Randomly located oxygen interstitial defects (O_i) in Al3Sc in #221 (2.9 defects per 100 lattice sites) was studied in PBEsol, where its root-mean-square displacement of the atoms from their lattice sites equals 0.06 Å, its largest principal strain against the perfect crystal at equal volume (in any cell, uncertain by up to 2 points) equals 0.1 %, its mean number of Al neighbors of an interstitial equals 3 and its mean number of Sc neighbors of an interstitial equals 1. Within r2SCAN, the (50-52) twin grain boundary in WC-structured WC (remark: not checked against measurements) is found to have a work of separation of 4.35 J/m². Within r2SCAN-D4//ωB97X-D3(BJ), the electron-induced breakup of a free Mo(CF3)Cl5 molecule into structurally rearranged Mo(CF3)Cl4⁺, a neutral chlorine atom and 2 outgoing electrons (remark: not checked against measurements) is found to have a thermochemical threshold energy at 0 K of 10.24 eV. Within HSE06, Si on N's site in wurtzite GaN in P63mc (net spin 2 μB at charge +1 and 1 μB at charge 0) (remark: one charge is never the lowest (negative U); the same atoms are lower as another defect; such values missed their lab check) is found to have an emission width at 0 K (electron capture at charge +1) of 0.39 eV and an emission width at 0 K (hole capture at charge 0) of 0.37 eV. Within transition-state theory on ωB97M-V//r2SCAN+rVV10, the reaction O-[C5H15N2Si]* + HfCl4 → O-HfCl3* + [C5H15N2Si]Cl at a full inhibitor layer of tris(dimethylamino)(methyl)silane (bound by SiMe(NMe2)3 + H* → SiC5H15N2* + C2H7N; 1.4 per nm²) on amorphous SiO2 with 4.1 OH per nm² (1.45 nm² cell, gas at 10 Pa) (remark: not checked against measurements; an unconfirmed saddle; one patch of a glass that a learned potential made; other bonds change too; the slab has a lower form; with estimated vibrations) is found to have a log10 of the net rate per site in s⁻¹, ignoring competing reactions (150 °C) of -5.9, a log10 of the net rate per site in s⁻¹, ignoring competing reactions (250 °C) of -4.8 and a log10 of the net rate per site in s⁻¹, ignoring competing reactions (350 °C) of -4.1. Within RPBE on rescaled rev-vdW-DF2 geometries, Pt in place of one W atom in the top plane of the W(110) surface (remark: the same calculation in rev-vdW-DF2 missed its lab check on pure metals) is found to have a substitution energy (Pt taken from solid Pt, W returned to solid W) of -0.85 eV and a segregation energy (from the like site 4.4 Å deep, negative if this site is favored) of -1.72 eV. Within harmonic transition-state theory on r2SCAN+rVV10//rev-vdW-DF2, the reaction Ir(cyclo[CCH2CH2CHCHCH2CH2CH])(MeCp)* → Ir(MeCp)* + cyclo[CCH2CH2CHCHCH2CH2CH]* on Ir(111) (remark: the same calculation in rev-vdW-DF2 missed its lab check on barriers; only an estimate, as no saddle converged) is found to have a log10 of the forward rate constant in s⁻¹ (200 °C) of -5.1, a log10 of the forward rate constant in s⁻¹ (300 °C) of -1.7, a log10 of the forward rate constant in s⁻¹ (400 °C) of 0.6 and a log10 of the backward rate constant in s⁻¹ (300 °C, per site at unit coverages) of -3.2. Within r2SCAN on HSE06 geometries, the point defect Ge_N in beta-Si3N4 (charge 0, spin 1/2, on the N site with 3 Si at a mean 1.73 Å, about C3h symmetry, nucleus: Si with 4 N at 1.71 to 1.74 Å, 4.4 Å from the atom with the most spin, mean of 6 alike) (remark: this charge is never the stable one; the isotropic part lacks core polarization) is found to have an isotropic ²⁹Si hyperfine coupling a of -4.49 MHz and an axial ²⁹Si hyperfine coupling b (A∥ = a + 2b) of -0.50 MHz. rock-salt MgO with 2 Be for Mg in 16 formula units (one quasi-random cell, (001) film at -2% biaxial strain, space group P1, pseudocubic axes a ≤ b, single domain at 0 K and fixed strain) was studied in r2SCAN+rVV10 with PBEsol's Born charges and ε∞ (remark: this method missed its lab check; r2SCAN+rVV10 misses the rise in permittivity seen in real (Be,Mg)O films), where its mean static permittivity equals 9.78, its static permittivity normal to the film equals 11.2, its static permittivity along a equals 8.52, its static permittivity along b equals 9.60 and its static permittivity along c equals 11.2. GaN (wurtzite), Sr content 4.17% and Si content 4.17% of cation sites (cell and ions relaxed to zero stress, one Ga44Sr2Si2N48 SQS cell, single ferroelectric domain) was studied in r2SCAN+rVV10 (remark: not checked against measurements), where its piezoelectric constant e33 equals 0.77 C/m², its piezoelectric constant e31 equals -0.40 C/m², its piezoelectric constant e15 equals -0.34 C/m² and its piezoelectric constant e31,f of a clamped film equals -0.61 C/m². The point defect Ti_i in m-HfO2 (M_tot = 0 μ_B at q = +2, M_tot = 1 μ_B at q = +1) was studied in r2SCAN (remark: the spin is unsure; a lower electronic state was found; such values missed their lab check), where its relaxation energy (charge +2, from the geometry of charge +1) equals 0.82 eV, its Huang Rhys factor (charge +2, from the geometry of charge +1) equals 18, its effective phonon energy (charge +2, along the +2/+1 configuration coordinate) equals 36 meV, its relaxation energy (charge +1, from the geometry of charge +2) equals 0.79 eV, its Huang Rhys factor (charge +1, from the geometry of charge +2) equals 18 and its effective phonon energy (charge +1, along the +2/+1 configuration coordinate) equals 35 meV. Within BEEF-vdW on rescaled rev-vdW-DF2 geometries, substitutional Mo on one Si site 4.4 Å below the Si-terminated C54-TiSi2(111) surface (a < b < c setting) (remark: the same calculation in rev-vdW-DF2 missed its lab check on pure metals; the clean surface is partly reconstructed) is found to have a substitution energy (Mo taken from solid Mo, Si returned to solid Si) of 1.63 eV. A surface Ga atom (bonded to 3 O, and to C of the adsorbate; 2.0 Å below the adsorbate-free surface's top heavy atom) beside reacted AlEt3 (split into C4H10Al (on O) and C2H5 (on Ga)) on amorphous InGaZnO4 surface at a coverage of 6.9 OH per nm² (areal coverage of 0.86 per square nanometer) was studied in r2SCAN ΔSCF on r2SCAN+rVV10 geometries (remark: its lab check passed, but had no case like this; one small patch, and a learned potential made the glass; the surface is metastable, as it has a lower form; other products may be lower), where its core-level Ga 2p3/2 binding-energy shift (relative to the substrate's own line) equals -0.11 eV, its initial-state part of the Ga 2p3/2 shift (relative to the substrate's own line) equals -0.07 eV and its final-state (screening) part of the Ga 2p3/2 shift (relative to the substrate's own line) equals -0.04 eV. An O atom (neighbours Zn at 1.89 Å (which has 4 O), Zn at 1.92 Å (4 O), Zn at 1.95 Å (4 O); 2.45 Å from the defect) at an O vacancy (charge +1; the missing O was bonded to 2 Ga and 2 Zn; nearest metals Ga at 1.7 Å, Zn at 2.4 Å, Zn at 2.7 Å, Ga at 2.9 Å and Zn at 3.3 Å) in amorphous Ga-Zn oxide (Ga:Zn = 1:2) was studied in HSE06 on r2SCAN geometries (remark: a learned potential made the glass; it may ionize in a larger cell; this form is never the stable one in HSE06), where its net s spin on the atom (in its PAW sphere) equals 0.005 electrons and its net p spin on the atom (in its PAW sphere) equals 0.044 electrons. Within r2SCAN+rVV10, the reaction Si-O + NH3 → Si-NH2 + H-O of one molecule with one Si-O bond in porous OSG (SiCOH) network of composition Si27C18O45H54 with three Si atoms for every two methyl groups (TS, one typical site with d(Si–O) = 1.62 Å and ∠Si–O–Si = 152° before reaction, attacked Si bound to 3 O + 1 C, leaving O to 2 Si) (remark: the glass is a bond-switching model) is found to have an imaginary wavenumber with the rest of the glass held still of 221 cm-1, a distance from the attacked Si to the leaving O of 2.28 Å, a distance from the attacked Si to the molecule's N of 1.87 Å, a distance from the molecule's N to the transferred H of 1.11 Å and a distance from the leaving O to the transferred H of 1.43 Å. A Zn atom (bonded to 5 O; 3.92 Å from the defect) at an O vacancy (charge 0; the missing O was bonded to 1 Ga and 2 Zn; nearest metals Ga at 1.6 Å, Zn at 1.7 Å, Zn at 1.8 Å, In at 3.0 Å and Ga at 3.4 Å) in amorphous multicomponent oxide with In, Ga and Zn cations in a mole ratio of 5:1:3 was studied in LAK on r2SCAN geometries (remark: such values missed their lab check; a learned potential made the glass), where its quadrupole coupling C_Q of ⁶⁷Zn equals 19.0 MHz. amorphous solid Ni2Si (melt-quenched, static structure) was studied in r2SCAN + Kubo-Greenwood on PBEsol geometries (remark: this method missed its lab check on glasses; a learned potential made the glass), where its residual resistivity equals 125 μΩ cm. Within optB88-vdW//r2SCAN+rVV10, acetic acid adsorbed on hydroxylated m-ZrO2(-111), bridging OH coverage 4.5 nm⁻² (1.33 nm² periodic slab model) (remark: not checked against measurements; includes a rearrangement of the surface) is found to have a molecular adsorption energy (negative if bound) of -1.48 eV. Interstitial H paired with Al substituting for Ru in Ru in #194 (96-site cell, d_pair = 2.02 Å, 4 host neighbors in common, CN(H–Ru) = 5) was studied in r2SCAN, where its change in the relaxation volume on pairing equals -0.2 Å³, its largest displacement of a host atom equals 0.05 Å, its Bader charge of Al equals 2.04 e, its shortest Al-Ru distance equals 2.61 Å, its displacement of Al off the lattice site equals 0.08 Å and its Bader charge of H equals -0.31 e. Within PBEsol, polar orthorhombic (Pca21) Hf0.5Zr0.5O2 with N on 3.12% of the anion sites and compensating vacancies on 1.56% of the O sites ((001) film at 0% biaxial strain, one quasi-random Hf16Zr16O61N2 cell, single domain, axis 1 the long one and 3 along the polarization as counted from fluorite) (remark: not checked against measurements) is found to have an elastic constant C11 of 379 GPa, an elastic constant C22 of 383 GPa, an elastic constant C33 of 386 GPa, an elastic constant C23 of 132 GPa, an elastic constant C13 of 119 GPa and an elastic constant C12 of 151 GPa. Within transition-state theory on RPBE with PBEsol's prefactor, Mo/Mo(110), single adatom at a close-packed step with alternating Mo and Ti edge atoms (remark: the same calculation in r2SCAN+rVV10 missed its lab check on barriers; the adatom is metastable, as it's lower once it enters or rearranges the surface; the added element's arrangement is assumed) is found to have a rate per path of hopping on the terrace (25 °C) of 9.1 s⁻¹, a rate per path of hopping on the terrace (100 °C) of 1700 s⁻¹, a rate per path of hopping on the terrace (250 °C) of 690000 s⁻¹ and a rate per path of hopping on the terrace (400 °C) of 1.9e+07 s⁻¹. The reaction P=O + HF → P(F)-OH of one molecule with one P=O bond in P-doped silica glass (PSG, atomic P/Si = 1/8, Si32P4O74 supercell) (at one 1.45 Å bond picked for a low product, with the attacked P bonded to 4 O, and the double bond's O to 1 P) was studied in rev-vdW-DF2 on r2SCAN+rVV10 geometries (remark: barely checked against measurements; the glass is a bond-switching model; probably about 0.2 eV too low, to judge by coupled cluster on molecules), where its transition-state energy (relative to the free gas and the empty glass) equals 0.40 eV and its activation barrier (from the molecule's lowest state beside the bond) equals 0.95 eV. Within HSE06, substitutional Ti_Si in the a-SiO2-based stack between Ru(0001) electrodes, O excess 1.1 nm⁻² (distance 2.6 Å to the electrode's outermost atomic plane, interface 1, bonds to 4 O, 10.5×10¹³ cm⁻²) (remark: one site in one model; run without spin) is found to have a number of Bader electrons that the electrode gains from the defect of 0.01 and a Bader charge of the Ti atom of 2.31 e. Within LDA, a bilayer van der Waals heterostructure of PtSe2 on SnS2 with parallel AbC AbC stacking (registry given bottom first, anions in caps, strained to a shared lattice constant a) (remark: not checked against measurements) is found to have a theoretical band gap of 0.23 eV. An O atom (bonded to 1 In and 3 Zn at 1.93 to 2.22 Å) in a-In-Zn-O (cation ratio In:Zn = 2:1) (quenched, defect-free, sample ID 1) was studied in HSE06 on r2SCAN geometries (remark: such values missed their lab check; a learned potential made the glass), where its quadrupole coupling C_Q of ¹⁷O equals -2.58 MHz. the first TS on the In–N cleavage pathway for attack of HF together with H3O⁺ on the InN model cluster In(OH)F(H2O)-NHIn(OH)2(H2O) in water (3 further explicit waters, etchant at 1 mol/L, its parts already together, a path on which the metal first binds the new group; at this point: In-F forms) was studied in ωB97M-V/SMD//B3LYP-D4, where its In-N Wiberg bond order (bond to the leaving group) equals 0.51, its intrinsic atomic orbital charge on the central In equals 1.65 e, its intrinsic atomic orbital charge on the leaving N equals -1.00 e and its In-F Wiberg bond order (forming bond) equals 0.08. gaseous C2F5Cl (name: chloropentafluoroethane) was studied in PBE0-D3(BJ)//ωB97X-D3(BJ), where its vertical ionization energy equals 12.65 eV and its adiabatic ionization energy equals 11.65 eV. The I2 stacking fault on (0001) in InN in P63mc (under 2% tensile biaxial strain in the plane) was studied in HSE06 on r2SCAN geometries (remark: not checked against measurements), where its fault energy equals 133 mJ/m². Within scalar-relativistic r2SCAN, the isolated neutral Mn–Sr diatomic system (energetically lowest electronic state obtained) is found to have a highest occupied orbital energy (1.2 Å apart) of -3.93 eV, a highest occupied orbital energy (1.3 Å apart) of -3.17 eV, a highest occupied orbital energy (1.4 Å apart) of -2.64 eV, a highest occupied orbital energy (1.5 Å apart) of -2.29 eV, a highest occupied orbital energy (1.6 Å apart) of -2.96 eV and a highest occupied orbital energy (1.8 Å apart) of -3.43 eV. Within r2SCAN, a freestanding 1.23 nm thick membrane with (111) surface orientation, made of CoSi2 in #225 (12 atomic layers thick, terminated on each side by Si 0.77 Å above the next Co plane before relaxation, ordered top-side F adsorption at 8.2×10¹⁴ atoms/cm²) (remark: not checked against measurements) is found to have an adsorption energy per F atom (against ½ F2, negative if bound, without zero-point energy) of -4.08 eV. SiMe3Cl adsorbed on fluorinated anatase TiO2(101), with 5.2 terminal F and 5.2 bridging F per nm² (intact molecule, surface coverage 0.86 nm^-2) was studied in ωB97M-V//r2SCAN+rVV10 (remark: not checked against measurements), where its adsorption energy (negative if bound) equals -0.40 eV. Within r2SCAN, a 3C-SiC crystal (F-43m) with 3.0×10²¹ tin atoms per cubic centimeter incorporated on 6.25% of its carbon sites (non-SOC calculation, ordered array of neutral impurities, host at its undoped r2SCAN lattice constants) (remark: not checked against measurements; the doped cell is a semimetal; the valence band edge is ill-defined) is found to have a theoretical mean energy of the second-lowest impurity band in the gap (above the valence band edge) of 0.80 eV, a theoretical bottom of the second-lowest impurity band in the gap (above the valence band edge) of 0.46 eV, a theoretical top of the second-lowest impurity band in the gap (above the valence band edge) of 1.20 eV, a filling of the second-lowest impurity band in the gap of 100 %, a share on Sn of the second-lowest impurity band in the gap of 33 % and a share on Sn's neighbors of the second-lowest impurity band in the gap of 20 %.